DFT results

the reaction Pt(CH2CHCH2)2* + H* → Pt(CH2CHCH2)* + CH3CHCH2* on Si-terminated PtSi(011) (axes b < a < c) | harmonic transition-state theory on rev-vdW-DF2 (remark: this method missed its lab check on barriers; the saddle is only one stage's, and another may be higher; DFT didn't follow the whole path) | log10 of the forward rate coefficient in s⁻¹ per surface site at 200 °C, for unit coverages of the reactants -6.2 | log10 of the forward rate coefficient in s⁻¹ per surface site at 300 °C, for unit coverages of the reactants -2.9 | log10 of the forward rate coefficient in s⁻¹ per surface site at 400 °C, for unit coverages of the reactants -0.6 | log10(k_rev/s⁻¹) at 300 °C, per site at unit coverages -3.3
reaction Ti(N(CH3)2)2(NH)Cl* → Ti(N(CH3)2)2Cl* + NH* on N/Ti-terminated TiN(100) | harmonic transition-state theory on optB88-vdW//rev-vdW-DF2 (remark: the same calculation in rev-vdW-DF2 missed its lab check on barriers) | log10(kf/s⁻¹) at 200 °C -14.5 | log10(kf/s⁻¹) at 300 °C -9.6 | log10(kf/s⁻¹) at 400 °C -6.1 | log10(k_rev/s⁻¹) at 300 °C, per site at unit coverages 7.0
*CH2CH2OH → *CH2CHOH + *H over W(110) | harmonic transition-state theory on r2SCAN+rVV10//rev-vdW-DF2 (remark: the same calculation in rev-vdW-DF2 missed its lab check on barriers) | log10(kf/s⁻¹) at 200 °C 11.4 | log10(kf/s⁻¹) at 300 °C 11.6 | log10(kf/s⁻¹) at 400 °C 11.7 | log10(k_rev/s⁻¹) at 300 °C, per site at unit coverages 3.9
MoF5* dissociation to MoF4* + F* on B/Mo(110) with 23.2 B atoms/nm², simulation cell of 1.12 nm² in the surface plane | harmonic transition-state theory on rev-vdW-DF2 (remark: this method missed its lab check on clean surfaces' barriers; a ligand has nearly left the adsorbed molecule; the saddle has no imaginary mode on a rigid slab) | log10(kf/s⁻¹) at 200 °C 12.3 | log10(kf/s⁻¹) at 300 °C 12.4 | log10(kf/s⁻¹) at 400 °C 12.5
the reaction Ru(C2H5)Cp(CO)2* → Ru(cyclo[CCHCHCHCH])(C2H5)(CO)2* + H* on Ru(0001) precovered with 1.9 (Cp) per nm², 1.59 nm² cell | harmonic transition-state theory on rev-vdW-DF2 (remark: this method missed its lab check on clean surfaces' barriers; may be too fast, as any rise to the separated fragments isn't counted) | log10(kf/s⁻¹) at 200 °C 11.5 | log10(kf/s⁻¹) at 300 °C 11.7 | log10(kf/s⁻¹) at 400 °C 11.8 | log10 of the reactive uptake coefficient at 300 °C, excluding site blocking by the layer 0.0
the reaction CHNH2* → CHNH* + H* on Ir(111) | harmonic transition-state theory on optB88-vdW//rev-vdW-DF2 (remark: the same calculation in rev-vdW-DF2 missed its lab check on barriers) | log10(kf/s⁻¹) at 200 °C 3.1 | log10(kf/s⁻¹) at 300 °C 4.9 | log10(kf/s⁻¹) at 400 °C 6.2 | log10(k_rev/s⁻¹) at 300 °C, per site at unit coverages 3.4
CH3O* dissociation to CH3* + O* over ε-TaN(10-11) with N termination | harmonic transition-state theory on RPBE//rev-vdW-DF2 | log10(kf/s⁻¹) at 200 °C 1.1 | log10(kf/s⁻¹) at 300 °C 3.2 | log10(kf/s⁻¹) at 400 °C 4.6 | log10(k_rev/s⁻¹) at 300 °C, per site at unit coverages -11.7
reaction Rh(acac)(cod)* → Rh(cod)* + acac* on Rh(111) precovered with 0.6 acac per nm², 1.57 nm² cell, acac: acetylacetonate, cod: 1,5-cyclooctadiene | harmonic transition-state theory on optB88-vdW//rev-vdW-DF2 (remark: the same calculation in rev-vdW-DF2 missed its lab check on clean surfaces' barriers; DFT didn't follow the whole path; may be too fast, as any rise to the separated fragments isn't counted) | log10(kf/s⁻¹) at 200 °C 10.2 | log10(kf/s⁻¹) at 300 °C 10.8 | log10(kf/s⁻¹) at 400 °C 11.2 | log10 of the reactive uptake coefficient at 300 °C, excluding site blocking by the layer 0.0
the reaction CH3N* → CH3* + N* on Si/Ti-terminated Ti5Si3(0001) | harmonic transition-state theory on rev-vdW-DF2 (remark: this method missed its lab check on barriers; the program warned about an electronic state) | log10(kf/s⁻¹) at 200 °C -0.2 | log10(kf/s⁻¹) at 300 °C 2.3 | log10(kf/s⁻¹) at 400 °C 4.0 | log10(k_rev/s⁻¹) at 300 °C, per site at unit coverages -9.8
the reaction ScHCp2* + H* → ScCp2* + H2* on Al/Sc-terminated Al3Sc(111) | harmonic transition-state theory on rev-vdW-DF2 (remark: this method missed its lab check on barriers; only an estimate, as no saddle converged) | log10 of the forward rate coefficient in s⁻¹ per surface site at 200 °C, for unit coverages of the reactants 0.2 | log10 of the forward rate coefficient in s⁻¹ per surface site at 300 °C, for unit coverages of the reactants 2.4 | log10 of the forward rate coefficient in s⁻¹ per surface site at 400 °C, for unit coverages of the reactants 4.0 | log10(k_rev/s⁻¹) at 300 °C, per site at unit coverages 6.6
reaction of adsorbed CpTiCl3 with adsorbed AlH(CH3)2 to give adsorbed CpTiCl2 and AlH(CH3)2Cl on Al3Ti(110) with Al termination | harmonic transition-state theory on optB88-vdW//rev-vdW-DF2 (remark: the same calculation in rev-vdW-DF2 missed its lab check on barriers) | log10 of the forward rate coefficient in s⁻¹ per surface site at 200 °C, for unit coverages of the reactants 9.4 | log10 of the forward rate coefficient in s⁻¹ per surface site at 300 °C, for unit coverages of the reactants 9.7 | log10 of the forward rate coefficient in s⁻¹ per surface site at 400 °C, for unit coverages of the reactants 9.9 | log10(k_rev/s⁻¹) at 300 °C, per site at unit coverages 3.3
CH3CCH(ads) → CH3CC(ads) + H(ads) on RhAl(110) with mixed Al/Rh termination | harmonic transition-state theory on optB88-vdW//rev-vdW-DF2 (remark: the same calculation in rev-vdW-DF2 missed its lab check on barriers) | log10(kf/s⁻¹) at 200 °C 0.5 | log10(kf/s⁻¹) at 300 °C 3.0 | log10(kf/s⁻¹) at 400 °C 4.7 | log10(k_rev/s⁻¹) at 300 °C, per site at unit coverages 5.5 | log10 γ at 300 °C, γ = reaction probability per gas-surface collision 0.0